a free-standing (111) film of 6 cation layers cut from polar orthorhombic (Pca21) Hf0.5Zr0.5O2, polar axis c, Hf and Zr in alternate planes, with 1 × (OH⁻ added on the positive face and H⁺ added on the negative face), doped with 1 Si for Hf per 45 Å² cell, dopants in the outermost cation layer at the polarization's positive face by r2SCAN+rVV10 (remark: not checked against measurements) => energy of solution of silicon from α-cristobalite, releasing monoclinic HfO2 0.723 eV per Si